Crystal & Space group & Theory & Resistivity times mean free path along worst axis [×10⁻¹⁶ Ω m²] \\
\hline
Sn$_2$Zn$_3$Ni$_2$ & P6$_3$/mmc & DFT (r2SCAN) & 22.2 \\
V5GeB2 & I4/mcm & DFT (r2SCAN) & 17.6 \\
In$_5$AgBa & P4/mmm & DFT (r2SCAN) & 18.7 \\
ErRhGe & Pnma & DFT (r2SCAN) & 29.1 \\
Zr$_3$N & R$\bar{3}$c & DFT (r2SCAN) & 19.2 \\
TiRhIr2Al4 & R-3m & DFT (r2SCAN) & 21.6 \\
Zn$_{12}$Pd$_5$Ba$_2$ & R$\bar{3}$m & DFT (r2SCAN) & 23.2 \\
In$_4$AuRhY$_2$ & Amm2 & DFT (r2SCAN) & 38.4 \\
GaZnMg & P$\bar{6}$m2 & DFT (r2SCAN) & 12.2 \\
MoTiP$_2$ & Imm2 & DFT (r2SCAN) & 176 \\
Ga$_2$Pt$_2$PdLa & Cmmm & DFT (r2SCAN) & 24.3 \\
PbPt$_2$Yb$_2$ & P4/mbm & DFT (r2SCAN) & 16.6 \\